Calculated properties

PET-MAD-S 1.6 (machine-learned potential) predicts that CaRh<sub>3</sub>GaGe [P-6m2, No. 187] has a ΔH<sub>f</sub> of -0.73 eV per atom.

r²SCAN+D3(BJ)-ATM gives CuMgZnAlS<sub>4</sub> [I-4, No. 82] a ΔH<sub>f</sub> of -1.19 eV per atom.

HSE gives LuCoBN [P4/nmm, No. 129] a ΔH<sub>f</sub> of -0.99 eV per atom.

TM predicts that KLaSn2O6 [C2/m] has a ΔH<sub>f</sub> of -2.12 eV per atom.